A Ga atom (with a share of the trapped electrons; neighbours O at 1.85, 2.01 and 2.08 Å; nearest metal Zn at 2.57 Å; 1.59 Å from the defect) at an O vacancy holding one H (charge -1; as H on metal; the missing O was bonded to 1 In, 1 Ga and 1 Zn; nearest metals Zn at 1.5 Å, Ga at 1.6 Å, In at 2.4 Å, Ga at 3.1 Å and Zn at 3.3 Å) in amorphous multicomponent oxide with In, Ga and Zn cations in a mole ratio of 1:3:2 was studied in r2SCAN ΔSCF (remark: not checked against measurements; a learned potential made the glass; the structure isn't a minimum in HSE06; metals trap two of the electrons, and in HSE06 such forms are almost never as stable as charge +1; without the cell's charged background, about 0.2 eV higher per unit of positive charge), where its Ga 2p core-level binding energy shift relative to the Ga average in the defect-free film equals -0.49 eV.
Within PBEsol ΔSCF on r2SCAN geometries, Si on Ga's site next to a vacancy of O in InGaZnO4 (P2/m) (Ga and Zn ordered in rows, charge +1, on the O site with 2 Ga at 1.88 to 2.15 Å and 2 Zn at 1.97 Å, atom: Ga with 4 O at 1.93 to 2.49 Å, 1.6 Å from the defect) (remark: such values missed their lab check, which had only other elements) is found to have a Ga 2p core-electron binding energy shift (ΔCEBE) relative to the pristine lattice of 0.04 eV.
A Ga atom (neighbours O at 1.85, 1.89, 1.95 and 2.02 Å; H at 1.64 Å; nearest metal Ga at 3.17 Å; 1.64 Å from the defect) at interstitial H (charge -1; as H on metal; nearest metals Ga at 1.6 Å, Ga at 1.7 Å, Ga at 2.5 Å, Ga at 2.6 Å and Ga at 3.2 Å) in a-Ga$_{2}$O$_{3}$ was studied in LAK ΔSCF on r2SCAN geometries (remark: not checked against measurements; a learned potential made the glass; usually not the lowest form at this charge; without the cell's charged background, about 0.2 eV higher per unit of positive charge), where its Ga 2p core-level binding energy shift relative to the Ga average in the defect-free film equals -0.32 eV.
Within r2SCAN ΔSCF, a Ga atom (with a share of the trapped electrons; neighbours O at 1.87, 1.92 and 1.92 Å; nearest metal Zn at 2.56 Å; 1.68 Å from the defect) at an O vacancy (charge 0; the missing O was bonded to 1 In, 1 Ga and 2 Zn; nearest metals Ga at 1.7 Å, Zn at 1.7 Å, Zn at 1.9 Å, In at 2.8 Å and Ga at 3.5 Å) in amorphous multicomponent oxide with In, Ga and Zn cations in a mole ratio of 1:3:6 (remark: not checked against measurements; a learned potential made the glass) is found to have a Ga 2p core-level binding energy shift relative to the Ga average in the defect-free film of -0.35 eV.